compound, symmetry, case, functional, remark, result
ordered Hf0.5Zr0.5O2, No. 65, "Ti_{i} center, in the growth that favours it most, with chemical potentials relative to the elements of -0.28 eV for Ti", r2SCAN with HSE06 band edges, a lower state may be missing; the host itself is unstable; the chemical potentials are unsure; an unsure finite-size correction; not checked against measurements, formation energy with Fermi level at valence band top (charge +4) -12.83 eV; formation energy with Fermi level in mid gap -2.23 eV
bare Ru(0001), -, "reaction RuCpEt(CO)2 → Ru(C5H5)Et(CO)* + CO* (RuCpEt(CO)2 = dicarbonyl(cyclopentadienyl)(ethyl)ruthenium) at a full inhibitor layer of butanethiol (bound by BuSH → C4H9S* + ½ H2; 5.7 per nm²), less one molecule per cell,, 1.57 nm² cell", r2SCAN+rVV10, "the inhibitors move aside, over an unknown barrier", Bader charge of the reacting C atom at the transition state 0.74 e
the aqueous cleavage of the Si-O bond of Si(OSiH3)F2-OSiH3 (a cluster model of SiO2) by water (helped by HF), -, "3 further explicit waters, etchant at 1 mol/L, an alternative to the lowest path found, associative path", PBE0-D3(BJ)/SMD//B3LYP-D4, this method missed its lab check, Gibbs energy barrier at 25 °C (largest rise from the reactants or any minimum reached first) 63.5 kJ/mol
gaseous GaBr, -, name: gallium monobromide, B2GP-PLYP-D3(BJ)//ωB97X-D3(BJ), not checked against measurements, adiabatic ionization energy 9.54 eV; vertical electron affinity 0.15 eV; adiabatic electron affinity 0.28 eV; anion vertical detachment energy 0.39 eV